Calculated properties

Calculations on Ag at the Ru(0001)/Ta-terminated WC-type TaN(0001) coincidence interface (substitution at the most compressed Ru site, coverage one solute per 1.01 nm², 16 and 13 surface cells matched, relative rotation 13.9°, TaN strained 2.2% and 2.2%) with DFT (r2SCAN) (remark: not checked against measurements; an idealized interface, with no sites tried inside the TaN) yield a solute segregation energy, referenced to a substitutional site in bulk Ru (negative values favour segregation) of 0.06 eV.

Calculations on Hf impurity at the Σ7 (213̄0)[0001] symmetric tilt grain boundary in hexagonal close-packed Ru (1 solute atom per 0.61 nm²) with DFT (PBEsol) (remark: the same calculation in r2SCAN missed its lab check) yield a lowest segregation energy, referenced to a substitutional site in bulk Ru (negative values favour segregation) of -2.04 eV.